DFT results

hafnium silicate (Cmmm, No. 65)
functional: PBEsol
formation energy: -2.95 eV per atom
measured: HfSiO4 (hafnon (zircon structure), I41/amd): formation enthalpy -2050.6 kJ/mol (298 K, drop solution calorimetry)

rutile (titanium dioxide), point defect $\mathrm{Bi_{Ti}}$, substituted fraction x = 1/8
functional: PBEsol
lattice constant a: 4.663 Å
lattice constant c: 3.019 Å
mean distance from the doped site to its 6 nearest neighbours: 2.179 Å
change in volume per atom: 5.685 %

Cd$_4$HgS$_5$ (Cm, No. 8), point defect $\mathrm{Cl_{S}}$ (site 3 of 5), substituted fraction x = 1/15
functional: PBE+D3(BJ)
remark: doubtful
net spin moment of the cell: 0.065 μB
largest spin moment on one atom: 0.005 μB

monoclinic Li$_2$MnO$_3$, point defect $\mathrm{P_{O}}$ (site 2 of 2), substituted fraction x = 1/18
functional: PBEsol
net spin moment of the cell: 1 μB
largest spin moment on one atom: 2.343 μB

NaLiTaNbO$_6$ (R3, No. 146)
functional: AM05
electron effective mass: 1.13 electron masses

HfPtSi$_2$ (Pmc2$_1$, No. 26), (010) face, 20.4 Å thick film
functional: PBE
surface energy: 2.41 J/m²

Mg5Cd (C2/m), (010) surface, 4.8 Å film
functional: PBE
surface energy: 0.75 J/m²

Zr$_5$Al$_2$C$_3$ (C2/m, No. 12), point defect $\mathrm{P_{C}}$ (site 2 of 2), substituted fraction x = 1/9
functional: PBEsol
density of states within about 0.4 eV of the Fermi level: 0.377 states/eV per atom

TaZrN, (100) surface slab, thickness ≈ 8 Å, Hf substituted for the outermost Zr
functional: PBE
density of states within about 0.2 eV of the Fermi level: 0.824 states/eV per atom

Li$_{16}$Nb$_2$N$_8$O (R$\bar{3}$, No. 148)
functional: PBE0@PBE
theoretical widest gap near the Fermi level: 5.204 eV
theoretical gap between filled and empty levels: 5.204 eV

ottemannite tin sesquisulfide, (010) face, 7.6 Å thick film
functional: PBEsol
mean distance to the nearest neighbour: 2.447 Å
distance between the film's outermost nuclei: 6.918 Å
shortest distance between two atoms: 2.359 Å

GeSiO$_4$ (P2$_1$, No. 4), (001) face, 14.3 Å thick film
functional: PBE
ionization energy: 8.08 eV

Au$_3$AgIn (P3m1, No. 156), (11$\bar{2}$0) face, 4.6 Å thick film
functional: PBEsol
remark: doubtful
density of states within about 0.2 eV of the Fermi level: 0.283 states/eV per atom

TiSnF8 (Cmmm)
functional: PBE+D3(BJ)
remark: doubtful
hole mass (harmonic mean over directions): 3.508 m_e

CuPt-type Ga$_2$AsSb, point defect $\mathrm{Cd_{Ga}}$ (next to 1 As and 3 Sb), substituted fraction x = 1/14
functional: PBE
density of states within about 0.4 eV of the Fermi level: 0.139 states/eV per atom

In$_3$GaAl$_4$N$_8$ (P1, No. 1)
functional: BLYP
remark: doubtful: it includes the strain energy of another functional's geometry
energy of mixing from GaAlN2 and InAlN2 in the Cm structure: 13.53 meV/atom

WMoO6 (Pm), sheet, 1 layer
functional: rVV10
theoretical smallest direct gap: 2.197 eV

Ge$_2$Al$_2$S$_5$ (P$\bar{3}$m1, No. 164), atomically thin sheet, number of layers: 1
functional: vdW-DF-C09
formation energy: -0.86 eV per atom

Na$_2$MnCl$_4$ (Pbam, No. 55), (010) face, 6.0 Å thick film
functional: PBE
magnetic moment: 0.71 μB per atom

WSSe (P-3m1), sheet, 1 layer
functional: HSEsol
remark: doubtful
electron affinity: 3.88 eV

Ti$_3$S$_5$Se, neutral point defect $\mathrm{V_{Ti}}$ (next to 6 S) in a sheet, periodic cell with 27 atoms
functional: PBEsol
height between the outermost atoms: 3.380 Å
mean outward shift of the defect site's first shell of neighbours: 0.279 Å
largest shift of a host atom: 1.383 Å

Cd$_3$S$_2$Se (P3m1, No. 156)
functional: HSE06@PBE
theoretical widest gap near the Fermi level: 1.463 eV
theoretical gap between filled and empty levels: 1.463 eV

BiSbSeTe$_2$ (P2/m, No. 10), atomically thin sheet, thickness of 3 layers
functional: HSE03
theoretical smallest direct gap: 0.599 eV

Ge$_4$Te$_3$Se (R3m, No. 160)
functional: r2SCAN
hole mass (harmonic mean over directions): 0.137 m_e
shear modulus (Hill average): 23.09 GPa
Young's modulus (Hill average): 56.23 GPa
elastic constant C11: 89.80 GPa
elastic constant C12: 22.21 GPa
elastic constant C13: 21.28 GPa

Ni$_3$In$_2$Bi$_2$ (C2/m, No. 12), (110) face, 8.0 Å thick film
functional: PBE
surface energy: 0.76 J/m²

B19 MoIr, (100) face, 13.4 Å thick film
functional: PET-MAD-S 1.6 (machine-learned potential)
surface energy: 2.82 J/m²

GaAl$_3$ (C2/m, No. 12), (010) face, 5.8 Å thick film
functional: PBE
theoretical band gap: 0.00 eV

strontium monosilicide (Cmcm, No. 63), (100) face, 9.4 Å thick film
functional: PBE+D4
density of states within about 0.2 eV of the Fermi level: 0.667 states/eV per atom

PbSnSSe (P3m1, No. 156)
functional: r2SCAN
theoretical band gap: 0.00 eV

Ga$_4$Se$_3$S (P3m1, No. 156), point defect $\mathrm{Zn_{Ga}}$ (site 3 of 4), substituted fraction x = 1/16
functional: HSEsol
theoretical widest gap near the Fermi level: 1.046 eV
theoretical gap between filled and empty levels: 0.000 eV

potassium fluoride (Fm$\bar{3}$m, No. 225), (110) face, 9.4 Å thick film
functional: PBE+D3(BJ)
theoretical band gap: 4.65 eV
measured: bulk KF (rocksalt, Fm-3m): band gap 10.7 eV

SnSiC$_2$ (P3m1, No. 156), point defect $\mathrm{Sb_{Sn}}$ (site 1 of 2), substituted fraction x = 1/8
functional: PBE
lattice constant a: 3.348 Å
lattice constant c: 11.00 Å
mean distance from the doped site to its 4 nearest neighbours: 2.106 Å
change in volume per atom: -0.112 %